Computed values

| Formula | Symmetry | System | Theory | G_Hill [GPa] | Hill-averaged Young's modulus [GPa] | Maximum zone-centre vibrational frequency of the computational cell [cm-1] | Energy relative to the P2/m ordering [meV atom⁻¹] | Poisson's ratio from the Hill-averaged bulk and shear moduli | Speed of sound (longitudinal, polycrystalline) [km/s] |
|---|---|---|---|---|---|---|---|---|---|
| TiV2CrN4 | Imma | Imma site ordering, fraction of unlike pairs = 62% | MACE-MPA-0 (machine-learned potential) | 98.75 | 262.5 | 519.3 | 4.588 | 0.329 | 7.936 |